formula & space group & system & method & remark & result \\
\hline
antiparallel bilayer of BN with its upper layer shifted 5/12 of the cell's long diagonal from Ab Ac stacking & - & sites lettered from the bottom, anions in capitals, Ab Ba is at 1/3 & r2SCAN+rVV10 & not checked against measurements & energy relative to Ab Ba stacking 2.49 meV per unit cell; distance from the top atomic plane of the lower layer to the bottom atomic plane of the upper layer 3.324 Å \\
amorphous InGaZnO4 & - & In atom (bonded to 6 O at 2.07 to 2.28 Å), undefected host, quenched structure no. 6 & r2SCAN with semicore states & such values missed their lab check, which had only other elements; a learned potential made the glass & ¹¹⁵In C_Q 198 MHz \\
bare ruthenium(0001) & - & reaction [C5H5N]* + Ru(PhEt)(Et-chd) → [C5H5N]Ru(PhEt)* + Et-chd (Ru(PhEt)(Et-chd) = (1-ethyl-1,4-cyclohexadiene)(ethylbenzene)ruthenium) at a full inhibitor layer of pyridine (bound by pyridine → pyridine*; 2.5 per nm²), less one molecule per cell,, 1.57 nm² supercell & r2SCAN+rVV10 & not checked against measurements; from a constrained structure, not a true saddle & energy of the transition state with respect to the separated reactants 0.73 eV; surface reaction barrier starting from the adsorbed state 2.42 eV \\
nickel monoaluminide & Pm-3m & N_Ni–O_Ni defect pair, with both N and O off-center,, CsCl-type host, supercell of 108 lattice sites, solutes separated by 2.43 Å and their sites by 2.86 Å, 2 host atoms neighbouring both, 1 Ni and 4 Al around N, 4 Al around O & r2SCAN & - & d_min(O-Al) 1.88 Å; off-center displacement of O 1.08 Å \\
a-Si3N4 with 4.3 NH2/nm² and 4.3 NH/nm² & - & reaction [C5HF6O2]* + HfCl4 → Cl* + [C5HF6O2]HfCl3 at a full inhibitor layer of hexafluoroacetylacetone (enol) (bound by Hhfac + NH2* → C5HO2F6* + NH3; 1.7 per nm²), 1.16 nm² supercell, gas pressure 10 Pa & transition-state theory on optB88-vdW//r2SCAN+rVV10 & not checked against measurements; its edge-sharing tetrahedra may be unusually reactive; one patch of a glass that a learned potential made; the slab has a lower form; with estimated vibrations & log10 of the net turnover frequency in s⁻¹ at 150 °C, neglecting competing reactions -10.4; log10 of the net turnover frequency in s⁻¹ at 250 °C, neglecting competing reactions -8.6; log10 of the net turnover frequency in s⁻¹ at 350 °C, neglecting competing reactions -7.3 \\
parallel bilayer of SnS2 on GaS midway between AbbA BcA and AbbA CaB stacking & - & stacking written from the bottom layer up, anion sites capitalized, lattice mismatch fully accommodated by strain & rev-vdW-DF2 & not checked against measurements & ΔV (top vacuum − bottom vacuum) -40.7 mV \\
SrPb & Cmcm & after r2SCAN structural relaxation, unit cell with c < a < b & LAK & - & areal ballistic conductance for transport normal to the (111) plane 0.234 ×10¹⁵ S/m² \\
gas-phase reaction Y(NHMe)3 → YH(NHMe)2 + HN=CH2 & - & - & CCSD(T)//PBE0-D3(BJ) & not checked against measurements & reaction enthalpy at 298 K 200.5 kJ mol⁻¹ \\
bare tungsten(110) & - & reaction Hf(NEtMe)4 → C12H31HfN4* + H* (by C-H scission; Hf(NEtMe)4 = tetrakis(ethylmethylamido)hafnium) at a full inhibitor layer of bis(dimethylamino)dimethylsilane (bound by SiMe2(NMe2)2 → SiC4H12N* + C2H6N*; 1.3 per nm²), less one molecule per cell,, 1.48 nm² supercell, gas pressure 10 Pa & transition-state theory on rev-vdW-DF2//r2SCAN+rVV10 & not checked against measurements; with estimated vibrations & Arrhenius Ea of the reaction from the adsorbed state at 250 °C 0.37 eV; base-10 logarithm of the unimolecular rate constant from the adsorbed state in s⁻¹ at 250 °C 9.6; log10 of the reverse rate constant in s⁻¹ at 250 °C 2.8; log10 of the reaction probability per surface collision at 250 °C 0.0 \\
hydroxylated α-Al2O3(0001) surface with 15.3 bridging OH groups per nm² & - & band of the bend of OH bonded to two Al (mixed with the bend of OH bonded to two Al and Hf; the 2nd highest in wavenumber of 4 such; 2 modes per cell) at the reacting site after the step O-H* + O-HfCl3* → (O)2HfCl2* + HCl (earlier: HfCl4 binds at O-H and loses Cl as HCl), cell area 1.4 nm² & r2SCAN+rVV10 & not checked against measurements; the product may have lower forms & infrared intensity per cell for polarization perpendicular to the surface 7.2 km/mol \\
LiCu2Si & Fm-3m & r2SCAN-relaxed structure & r2SCAN + Boltzmann transport with a constant mean free path & this method missed its lab check & effective carrier density derived from the magnitude of the averaged Hall coefficient at 295 K 3.84 ×10²² cm⁻³; 295 K Hall mobility per nm of MFP 1.78 cm² V⁻¹ s⁻¹ \\
Mo(110) surface with a 1/2 ML (2×1) oxygen overlayer in threefold sites & - & surface Mo atom (bonded to O and 10 Mo, and to Ru of the adsorbate; 1.1 Å below the adsorbate-free surface's top heavy atom; one of 2 alike) beside reacted (benzene)(1,3-cyclohexadiene)ruthenium (split into C6H8Ru (on Mo and O) and C6H6 (with no bond to the surface)), surface coverage 0.89 nm⁻² & r2SCAN on r2SCAN+rVV10 geometries & other products may be lower & Bader charge on Mo in the ground state 0.48 e; Bader charge of Mo with the core hole (hole charge included) 0.03 e; initial-state Mo 3d5/2 CLS range over like atoms (max − min) 0.14 eV \\
Sc/Nb co-substituted Pca2₁ HfO2 (Sc on 12.5% of cation sites, Nb on 12.5% of cation sites) & - & zero external stress, one special quasi-random Hf24Sc4Nb4O64 cell, domain-wall-free switching with interchange of the spacer and polar layers & r2SCAN+rVV10 & this method missed its lab check; real films switch at far lower fields & Ec,int from the path's maximum slope, forward direction 14.3 MV/cm; intrinsic coercive field from the maximum slope of the switching path, backward 13.5 MV/cm \\
wet-chemical Ge-H bond oxidation by aqueous H2O2 in a GeH(SiH3)2-H cluster representing SiGe & - & oxidation by a one-step mechanism, 1 mol dm⁻³ etchant, 3 explicit water molecules added & LC-ωPBE-D3(BJ)/SMD//B3LYP-D4 & this method missed its lab check & free energy of the pre-reaction complex with respect to the isolated reactants at 25 °C 28.2 kJ mol⁻¹; Gibbs free energy of activation relative to the separated reactants at 25 °C (Ge–O and H–O forming, Ge–H and O–O breaking, 4 H transferred) 185.9 kJ mol⁻¹; relative free energy of the product complex (PC) at 25 °C, with the sum of the isolated reactants set to zero -330.4 kJ mol⁻¹ \\
intermediate species in Si–O bond rupture through attack of HF2⁻ on Si(OH)F2-OSiH3 (a molecular model of SiO2) in aqueous medium & - & 1 further explicit water, etchant at 1 mol/L, associative path; at this point: adduct & ωB97M-V/SMD//B3LYP-D4 & - & Wiberg bond index of the Si–O bond to the leaving group 0.68; IAO partial charge of the central Si 2.00 e; IAO atomic charge on the departing O atom -1.03 e \\
amorphous TiO2 with 4.1×10¹⁴ OH/cm² & - & reaction O-H* + MoO2Cl2 → O-MoO2Cl* + HCl at a full inhibitor layer of (dimethylamino)trimethylsilane (bound by SiMe3(NMe2) + H* → SiC3H9* + C2H7N; 3.4 per nm²), less one molecule per cell,, 1.46 nm² supercell, gas pressure 10 Pa & transition-state theory on ωB97M-V//r2SCAN+rVV10 & not checked against measurements; one patch of a glass that a learned potential made; with estimated vibrations & log10 of the net turnover frequency in s⁻¹ at 250 °C, neglecting competing reactions -0.1; log10 of the net turnover frequency in s⁻¹ at 400 °C, neglecting competing reactions -0.4; log10 of the net turnover frequency in s⁻¹ at 550 °C, neglecting competing reactions -0.6 \\
fcc iridium & - & iridium-vacancy-assisted migration of iridium-site rhenium, path: the lowest for long-range travel & r2SCAN & - & migration energy ΔEm 3.30 eV \\
clean (111) surface of rhodium & - & S atom (bonded to 2 C, and to Rh of the surface) of intact adsorbed thiophene, surface coverage 1.01 nm⁻² & r2SCAN+rVV10 & at best metastable, as a reacted form is lower & interatomic distance between bonded S and C atoms 1.80 Å; S(adsorbate)-Rh(surface) bond distance 2.26 Å; height h above the top non-H atom of the adsorbate-free slab 2.3 Å \\
the gas-phase reaction WBr5 → WBr4 + Br & - & - & r2SCAN-D4//PBE0-D3(BJ) & not checked against measurements; spin-orbit coupling is treated only roughly & reaction enthalpy at 298 K 207.2 kJ mol⁻¹ \\
the gas-phase ion-pair formation e⁻ + IrOBr2 → IrOBr⁺ + Br⁻ + e⁻ & - & - & r2SCAN-D4//ωB97X-D3(BJ) & not checked against measurements & thermochemical onset at 0 K 9.20 eV \\
ordered Hf0.5Zr0.5O2 & Cmmm & hydrogen replacing oxygen, Wyckoff 4g, CN = 1 (Hf) + 2 (Zr), ⟨d⟩ = 2.10 Å & DD-RSH-CAM & - & distance between H and its nearest neighbor Hf in the +1 charge state 2.23 Å; Δr(H) from the lattice site, q = +1 0.01 Å; distance between H and its nearest neighbor Zr in the 0 charge state 2.11 Å; Δr(H) from the lattice site, q = 0 0.05 Å \\
gaseous ZrI & - & name: zirconium monoiodide & B2GP-PLYP-D3(BJ)//ωB97X-D3(BJ) & not checked against measurements; a ground state's spin is unsure; spin-contaminated & adiabatic electron affinity 1.18 eV \\
third transition state in the aqueous cleavage of the Si-Si bond of Si(SiH3)(OH)F-SiH3 (a cluster model of silicon) by HF & - & 3 further explicit waters, etchant at 1 mol/L, associative path; at this point: H transfer & ωB97M-V/SMD//B3LYP-D4 & - & IAO partial charge of the central Si 1.62 e; IAO atomic charge on the departing Si atom -0.12 e \\
surface reaction Al(acac)Cl(ads) → Al(acac)(ads) + Cl(ads) on RhAl(110) (Al/Rh-terminated) & - & acac: acetylacetonate & rev-vdW-DF2 & this method puts whole depositions too far uphill & reaction energy at infinite separation of the adsorbed species 0.22 eV \\